Computed values

magnesium interstitial in amorphous La$_{2}$Si$_{2}$O$_{7}$, mean over cells' lowest sites | PBEsol on r2SCAN geometries (remark: not checked against measurements; a learned potential made the glass; charge or spin leaves the guest in some cells; a charge between them is left out, as it didn't stay on the guest) | (2+/0) transition level above the valence band 3.52 eV
normal spinel magnesium aluminate, Nb incorporated on the Mg sublattice | G₀W₀@r2SCAN + r2SCAN relaxation energies (remark: less sure for a partly filled d or f shell; an unsure finite-size correction; the host's gap may be too narrow; not converged with the cell's size; not checked against measurements) | (3+/2+) triple donor level above the valence band 3.68 eV